DFT results

When monoclinic Li₃Al₂GaS₆ (space group Cm) is calculated with vdW-DF3-opt1 (remark: doubtful), the effective mass of electrons is 0.42 m₀. When a sheet of CuAsO2 (space group P-1) (3 layers) is calculated with r2SCAN+D3(BJ), the effective mass of electrons is 1.43 m₀. When monoclinic ordered GaTe₀.₆₂₅S₀.₃₇₅ (space group Pm) is calculated with r2SCAN+D3(BJ), the effective mass of electrons is 0.28 m₀. We ran TM on monoclinic Ca₄Ag₂BiSbS₈ (space group C2/m) (remark: doubtful) and found that its effective mass of electrons is 0.34 m₀. We ran optPBE-vdW on rhombohedral Hf₄Te₃SH₄Br₄ (space group R3m) and found that its effective mass of electrons is 0.62 m₀. When a freestanding sheet of monoclinic In₃Ga₃STe₅ (space group Cm) (1 layer) is calculated with r2SCAN+D3(BJ), the effective mass of electrons is 0.31 m₀. When rhombohedral BaSr₂In₃Sn₃H₃ (space group R3) is calculated with PBEsol, the effective mass of electrons is 0.20 m₀. When CdSnAt4 (space group P21/m) is calculated with v2-sregTM, the effective mass of electrons is 0.27 m₀. When BaSrAg4Sn2S4Se4 (space group P2) is calculated with r2SCAN, the effective mass of electrons is 0.28 m₀. When monoclinic ordered Ag₂Si₀.₅Ge₀.₅Te₃ (space group Cm) is calculated with r2SCAN (remark: doubtful), the effective mass of electrons is 0.09 m₀. When monoclinic Ga₂AlP₂Sb (space group Cm) is calculated with r2SCAN, the effective mass of electrons is 0.26 m₀. When orthorhombic Li₂SnS₂Se (space group Cmc2₁) is calculated with LAK (remark: doubtful), the effective mass of electrons is 0.54 m₀.